First-principles data

Q: What does r2SCAN ΔSCF on r2SCAN+rVV10 geometries give for a Hf atom (bonded to 4 N, and to 2 O of the surface) of intact adsorbed Hf(NMe2)4 on bare, unpassivated (-111) surface of the monoclinic polymorph of HfO2 (surface concentration Γ = 0.76 nm⁻²) (remark: its lab check passed, but had no case like this; its calibration, in a metal, may not carry over; less sure for a transition metal in a compound)?
A: The core-level Hf 4f7/2 binding energy (from the vacuum level of the adsorbate-free surface, calibrated to one measured line) is 20.59 eV.

Q: What does r2SCAN ΔSCF on r2SCAN+rVV10 geometries give for a Hf atom (in C3H10HfNO2; bonded to 2 O and N, and to 2 O of the surface) of the adsorbed product of the step O-Hf(NEtMe)2(OH)* + H2O → O-Hf(NEtMe)(OH)2* + HNEtMe (earlier: Hf(NEtMe)4 binds at O-H and loses NEtMe as HNEtMe, then H2O replaces the grafted group's NEtMe with OH, releasing HNEtMe) on α-cristobalite SiO2(101) with 4.9 single silanols per nm² (coverage 0.61 per nm²) (remark: its lab check passed, but had no case like this; its calibration, in a metal, may not carry over; the product may have lower forms; less sure for a transition metal in a compound)?
A: The core-level Hf 4f7/2 binding energy (from the vacuum level of the adsorbate-free surface, calibrated to one measured line) is 22.17 eV.